Calculated properties

At the GAM level, the (100) surface of O6 Sc1 Ta1 Ti1 [No. 102] (slab thickness = 7.1 Å) shows a calculated minimum vertical band gap of 2.611 eV.
According to r2SCAN+SOC, Ag1 F6 Pt1 [No. 163] has a D(E) averaged from about 0.4 eV below to about 0.4 eV above E$_{F}$ of 0.688 states/eV per atom.
At the rVV10 level, a neutral Ti-on-Zr antisite in Zr2TiVS8 [P-3m1] (36-atom cell) shows a total spin moment per cell of 3 Bohr magnetons.
According to MS1, Cu1 Fe1 Pd8 Pt1 [No. 8] (remark: doubtful: it includes the strain energy of another functional's geometry) has a Fe$_{2}$Pd$_{8}$Pt–Cu$_{2}$Pd$_{8}$Pt mixing energy (C2/m endmembers as reference) of -6.525 meV atom⁻¹.